DFT results

Within ωB97X-D3(BJ), the reactant-side complex (gas-phase ligand exchange, BBr₃ + Al(C₂H₅)₃ → BBr₂CH₂CH₃ + Al(C₂H₅)₂Br) (multiplicity: singlet) is found to have an Al–Br separation for the bond created by the reaction of 4.51 angstrom and an Al-Br Mayer bond order (bond formed by the reaction) of 0.02.